Computed values

With GGA-PBEsol, we obtain for a neutral Al-on-Cu antisite (site 2 of 2) in Ag3Cu2Al (P3m1) (24-atom cell, from the pure elements) (remark: doubtful) a formation energy of -0.83 eV. Calculations on the neutral O vacancy (V_O) (4-fold site) in Hf3ZrO8 (P-42m) (24 atoms per supercell, pure elements as reference) with HSE yield a formation energy of 6.26 eV. Calculations on a neutral Co-on-Ni antisite defect (Co_Ni) (site 5 of 5) in Co3Ni5 (Pmm2) (32-atom host supercell, Co-rich regime) with GGA-PBEsol yield a formation energy of -0.04 eV. With SOGGA11, we obtain for a neutral Nb-on-Ti antisite in Ti2Nb2C3 (P-1) (28-atom cell, from the pure elements) (remark: doubtful: it includes the strain energy of another functional's geometry) a formation energy of 0.22 eV. With HSE, we obtain for a neutral Mg interstitial in Mg2YSnN (P4/mmm) (30-atom cell, from the pure elements) (remark: doubtful: it includes the strain energy of another functional's geometry) a formation energy of 3.44 eV. With HSE, we obtain for a neutral native O interstitial (O_i) in BaH2O7Br2 (C2/c) (24 atoms per supercell, pure elements as reference) (remark: doubtful) a formation energy of 1.19 eV. Calculations on the neutral C vacancy (V_C) in Ge7C (R3m) (-1.6% biaxial (111) strain, 32-atom supercell, Ge-rich conditions) with PET-OMat-S (machine-learned potential) yield a formation energy of 2.05 eV. With r²SCAN, we obtain for a neutral Al-on-Pt antisite in MgZr3Pt2PdAl2 (Cm) (27-atom cell, from the pure elements) a formation energy of 1.82 eV.